Compound  Symmetry  System  Method  Remark  Result
bare Mo(110) slab  -  reaction MoCl5 → MoCl4* + Cl* at a full inhibitor layer of 1-hexyne (bound by BuCCH → C6H9* + ½ H2; 5.9 per nm²), 1.54 nm² cell, gas at 10 Pa  transition-state theory on r²SCAN+rVV10  not checked against measurements; a structure isn't fully relaxed; from a constrained structure, not a true saddle; the adsorbed precursor is ionized, so this holds only at about one per cell; the final products' energy is unknown; the top may be a constrained point on the way into the layer; with estimated vibrations  log10 of the net rate per site in s⁻¹, ignoring competing reactions (250 °C) -21.7; log10 of the net rate per site in s⁻¹, ignoring competing reactions (400 °C) -17.1; log10 of the net rate per site in s⁻¹, ignoring competing reactions (550 °C) -14.2
zinc-blende boron nitride  -  interstitial phosphorus, charge +3, no free-carrier scattering, 1e20 defects/cm³  r²SCAN + T-matrix and Boltzmann transport  this method missed its lab check on dopants that give free carriers; the defect's scattering is probably a little low  reduction of the lattice thermal conductivity at 300 K 65 %; added thermal resistivity at 300 K 2.2 m K/kW
gas-phase dissociative ionization e⁻ + HfCl3(acac) → HfCl2(acac) + Cl⁺ + 2 e⁻  -  acac: acetylacetonato  B2GP-PLYP-D3(BJ)//ωB97X-D3(BJ)  not checked against measurements  thermochemical threshold energy at 0 K 17.30 eV
ruthenium metal  -  V_Ru-mediated Zn_Ru diffusion, path: the lowest for long-range travel  r2SCAN  -  migration barrier 2.14 eV
orthorhombic titanium disilicide  #63  interstitial oxygen diffusion, in the fastest direction, along [001]  PBEsol + harmonic transition-state theory on rescaled r²SCAN geometries and vibrations  not checked against measurements; most of the impurity would be trapped at vacancies, so a measured diffusivity would be lower; reaching this path from the most stable site may cost more  log10 of the diffusivity in m²/s (100 °C) -15.3; log10 of the diffusivity in m²/s (400 °C) -11.3; log10 of the diffusivity in m²/s (800 °C) -9.4; activation energy of diffusion (Arrhenius slope at 400 °C) 0.67 eV; log10 of the diffusion prefactor D0 in m²/s (400 °C) -6.3
4-atom Mo cluster on hydroxylated monoclinic HfO2(-111), with 2.3 terminal OH and 2.3 bridging OH per nm²  -  lowest form found, unreacted with the surface  r²SCAN+rVV10  this method missed its lab check; rests on an intact structure that is metastable against reacting with the surface  binding energy per atom against isolated adatoms (positive if bound) 1.90 eV; energy per atom relative to the bulk metal 2.76 eV; binding energy per atom against free atoms (positive if bound) 3.22 eV; energy to split into adsorbed clusters of 2 and 2 atoms 2.83 eV
sapphire (aluminium oxide)  -  complex of a vacancy on the aluminum sublattice and carbon on the aluminum site, charge +1, spin 3/2, about C1 symmetry, nucleus: O with 4 Al at 1.87 to 2.01 Å, 6.79 Å from the atom with the most spin  r²SCAN on HSE06 geometries  a state with opposed spins is lower; the ground state is unsure; in a test radical the isotropic part was over 25% off the all-electron value  isotropic ¹⁷O hyperfine coupling a -10.0 MHz; axial ¹⁷O hyperfine coupling b (A∥ = a + 2b) -7.92 MHz
aqueous conversion of [HfCl3(OH)(H2O)2] (octahedral, singlet) to [HfCl3(OH)(H2O)3] (pentagonal bipyramidal, singlet)  -  balanced by liquid water  r²SCAN-D4/SMD//B3LYP-D4 with no outer waters  not checked against measurements  standard Gibbs energy change at 25 °C 12.9 kJ/mol
α-gallia  -  interstitial lithium, charge +1, no free-carrier scattering, 1e20 defects/cm³, averaged over directions  r²SCAN + T-matrix and Boltzmann transport  this method missed its lab check on dopants that give free carriers; the defect's scattering is probably a little low  lattice thermal conductivity at 200 K 25.4 W/(m K); lattice thermal conductivity at 400 K 11.2 W/(m K); lattice thermal conductivity at 600 K 7.33 W/(m K)
gas-phase reaction AsH2(OMe) → AsH3 + HCHO  -  -  transition-state theory on ωB97M-V//PBE0-D3(BJ)  not checked against measurements  log10 of the high-pressure rate constant in s⁻¹ (200 °C) -19.2; log10 of the high-pressure rate constant in s⁻¹ (300 °C) -13.6; log10 of the high-pressure rate constant in s⁻¹ (400 °C) -9.5
gas-phase dissociative electron attachment e⁻ + SiH3CH2SiH2Me → SiH3CHSiH2CH3⁻ + H  -  parent molecule: 1,3-disilabutane  PBE0-D3(BJ)//ωB97X-D3(BJ)  not checked against measurements  thermochemical threshold energy at 0 K 2.38 eV
elementary step Co(CH₂CHCH₂)* + O* → Co(CH₂CHCH)* + OH* on Co(0001)  -  -  optB88-vdW//rev-vdW-DF2  this method puts whole depositions too far uphill  reaction energy (each species adsorbed separately) 0.28 eV
NH2 adsorbed on Si(110), with one H on each top Si atom  -  coverage 0.80 per nm², reacted: NH3 (with H from the surface, on Si)  r²SCAN+rVV10  not checked against measurements; electrons probably enter the slab's conduction band, so it's sensitive to the cell and method; other products may be lower  reactive adsorption energy from the gas (negative if exothermic) -1.66 eV
wurtzite GaN alloyed with Sc at 16.7% of the cation sites  -  (0001) film at -2% biaxial strain, one quasi-random Ga40Sc8N48 cell  r2SCAN  not checked against measurements  electromechanical coupling kt² 1.4 %
reaction Mo(Cp)* + H* → Mo* + CpH* on Si-terminated tetragonal MoSi2(112)  -  -  RPBE//rev-vdW-DF2  the saddle is only one stage's, and another may be higher; a much lower path may exist; DFT didn't follow the whole path  activation barrier from the separately adsorbed reactants 3.04 eV
wet-etch step in which liquid water breaks the Si-H bond of the silicon model cluster Si(SiH₃)F₂-H  -  3 further explicit waters, in pure water, an alternative to the lowest path found, associative path  DLPNO-CCSD(T)/CBS//B3LYP-D4 plus ωB97M-V/SMD solvation  this method missed its lab check  Gibbs energy barrier at 25 °C (largest rise from the reactants or any minimum reached first) 80.8 kJ/mol